First-principles data

HSE06 hybrid DFT run on TaPt9Cu2 (P4/mmm), neutral Cu vacancy, 24-atom cell, from the pure elements (remark: doubtful: it includes the strain energy of another functional's geometry) finished: defect formation enthalpy ΔHf = 1.28 eV
HSE06 hybrid DFT run on orthorhombic Zr2PdSi2 (#71), neutral Pd monovacancy (VPd), 35-atom cell, from the pure elements (remark: doubtful: it includes the strain energy of another functional's geometry) finished: defect formation enthalpy ΔHf = 2.98 eV